Simulation summary

Q: What does r²SCAN+rVV10 give for the reaction O-H* + Cu(hfac)(vtms) → O-Cu(vtms)* + Hhfac (first ligand exchange; vtms = vinyltrimethylsilane) on hydroxylated α-Al2O3(0001) surface with 15.3 nm⁻² of bridging OH (lateral cell size 1.37 nm²)?
A: The length of the new Cu-O bond in the product is 1.88 Å.